Simulation summary

Formula & System & Functional & Remark & A(¹¹B) principal value (smallest in magnitude) [MHz] & Intermediate-magnitude principal value of A(¹¹B) [MHz] & Principal ¹¹B hyperfine coupling constant with the largest absolute value [MHz] & Core contribution to A_iso(¹¹B) [MHz] \\
\hline
hexagonal boron nitride & H–N complex (H_i–N_B), at the measured lattice, charge 0, spin 1/2, about Cs symmetry, nucleus: B with 3 N at 1.44 to 1.45 Å, 3.06 Å from the atom with the most spin, mean of 2 alike & HSE06 & in a test radical the isotropic part was over 25% off the all-electron value & -0.74 & -0.89 & 1.35 & 0.02 \\